DFT results

Q: What does DFT-HSE06 give for the (10-10) Al6 Mn1 Si2 surface (P-62m, No. 189) (5.9 Å film) (remark: doubtful)?
A: The work function is 4.18 eV.

Task: estimate the DFT-HSE06 result for a sheet of TaNi2Te3.
Answer: work function 4.79 eV

Q: What does DFT-PBEsol give for the (001) surface of CaNiGa2 (Cmcm) (10.3 Å film)?
A: The work function is 4.14 eV.

Task: estimate the DFT-PBEsol result for the (11-20) Sr1 Zn3 surface (R-3m, No. 166) (8.6 Å film).
Answer: work function 3.57 eV